- WSi2 (space group I4/mmm), Al migration by the interstitial mechanism: r2SCAN μ(Al) in the lowest-energy state 0.0 μ_B, ΔV_rel (ground state) 20.8 Å^3, shortest Al-Si distance in the lowest-energy state 2.49 Å, shortest Al-W distance in the lowest-energy state 2.59 Å
- dititanium nitride (space group P4₂/mnm), interstitial aluminum atom: r2SCAN Al site moment, m(Al) 0.0 μ_B, relaxation volume 12.9 Å^3, shortest Al-Ti interatomic distance 2.32 Å, shortest Al-N interatomic distance 2.66 Å
- zirconium (space group P6₃/mmc), aluminum at a substitutional site: r2SCAN Al site moment, m(Al) 0.0 μ_B, relaxation volume -9.4 Å^3, shortest Al-Zr interatomic distance 3.11 Å
- copper (space group Fm-3m), Al_Cu–Mn_Cu defect pair, 108-site cell, d_pair = 4.40 Å, site-to-site distance 4.37 Å, 2 host neighbors in common: r2SCAN Al site moment, m(Al) 0.00 μ_B, Mn site moment, m(Mn) 3.92 μ_B